Simulation summary

With PBEsol, we obtain for a vanadium substitutional on titanium (site 2 of 2) in Ru2TaTi (Cmmm) (site fraction 1/6) a density of states within about 0.4 eV of the Fermi energy of 0.846 states/eV per atom.
With HSE06, we obtain for a neutral aluminum vacancy (site 2 of 4) in Al9PtMoW (P312) (supercell of 36 atoms) a density of states within about 0.4 eV of the Fermi energy of 0.335 states/eV per atom.
With r2SCAN, we obtain for a carbon substitutional on nitrogen in AlY2MgN (P4/mmm) (site fraction 1/8) a density of states within about 0.4 eV of the Fermi energy of 0.239 states/eV per atom.
With r2SCAN+rVV10, we obtain for SnGaMg14 (P4/mmm) a density of states within about 0.4 eV of the Fermi energy of 0.378 states/eV per atom.
Calculations on a vanadium substitutional on copper (site 2 of 2) in famatinite-type Cu3AsSe4 (16.7% V-doped) with HISS yield a density of states within about 0.4 eV of the Fermi energy of 0.046 states/eV per atom.
With r2SCAN+SOC, we obtain for NiTaP (Pnma) a density of states within about 0.4 eV of the Fermi energy of 0.299 states/eV per atom.
With HISS, we obtain for Hf5W (Cmmm) a density of states within about 0.4 eV of the Fermi energy of 0.692 states/eV per atom.
With HSE06, we obtain for a scandium substitutional on titanium in InRhIrTi (I-4m2) (site fraction 1/8) a density of states within about 0.4 eV of the Fermi energy of 0.216 states/eV per atom.
With LDA, we obtain for NiIr2 (Pnma) a density of states within about 0.4 eV of the Fermi energy of 1.360 states/eV per atom.
With r2SCAN, we obtain for a neutral Ta vacancy (site 1 of 4) in Ta4MoSe10 (Cm) (45-atom cell) a density of states within about 0.4 eV of the Fermi energy of 0.507 states/eV per atom.
With PBEsol, we obtain for Ni substituting for Ti in orthorhombic LaTiO3 (Pnma) (1 in 8) (remark: doubtful) a density of states within about 0.4 eV of the Fermi energy of 0.463 states/eV per atom.
Calculations on a magnesium substitutional on scandium (next to 12 Al, 3 La and 1 Sc) in Al8Sc3La (Cm) (site fraction 1/9) with rev-vdW-DF2 yield a density of states within about 0.4 eV of the Fermi energy of 0.567 states/eV per atom.
With HSE06, we obtain for In3Pd4Hf (I4/mmm) (remark: doubtful: the k-mesh, or the interpolation on it, may be too coarse) a density of states within about 0.4 eV of the Fermi energy of 0.252 states/eV per atom.
Calculations on a tantalum substitutional on niobium (site 3 of 3) in WNb3S8 (Cm) (site fraction 1/12) with HSE06 yield a density of states within about 0.4 eV of the Fermi energy of 0.447 states/eV per atom.
With r2SCAN+SOC, we obtain for Ag substituting for Au in Li2AuSn2 (Fddd) (1 in 6) a density of states within about 0.4 eV of the Fermi energy of 0.238 states/eV per atom.
With r2SCAN, we obtain for neutral antisite lanthanum on the silver sublattice in Ga2AgLa2 (C2/m) (supercell of 30 atoms) a density of states within about 0.4 eV of the Fermi energy of 0.760 states/eV per atom.
With r2SCAN, we obtain for Ag substituting for Ni in SrNiAl2 (R3m) (12.5% Ag) a density of states within about 0.4 eV of the Fermi energy of 0.547 states/eV per atom.
Calculations on a neutral native nickel interstitial in ZnNiIrSr (R3m) (supercell of 32 atoms) with LDA (VWN) yield a density of states within about 0.4 eV of the Fermi energy of 0.733 states/eV per atom.
Calculations on Sn6InCuAu4 (P1) with OFR2 yield a density of states within about 0.4 eV of the Fermi energy of 0.394 states/eV per atom.
With PBEsol, we obtain for a neutral native tellurium interstitial in scandium sesquitelluride (C2/m) (supercell of 30 atoms) a density of states within about 0.4 eV of the Fermi energy of 0.168 states/eV per atom.
With LDA, we obtain for tetragonal CuSrO2 a density of states within about 0.4 eV of the Fermi energy of 0.229 states/eV per atom.
With LDA, we obtain for a copper substitutional on aluminum (11-fold site) in Al8ZnNi6 (R-3) (site fraction 1/16) a density of states within about 0.4 eV of the Fermi energy of 0.386 states/eV per atom.
With PBEsol, we obtain for Ge2Si5C (Cm) a density of states within about 0.4 eV of the Fermi energy of 0.101 states/eV per atom.
Calculations on PtCoReV (P2/m) with HSE06 yield a density of states within about 0.4 eV of the Fermi energy of 0.492 states/eV per atom.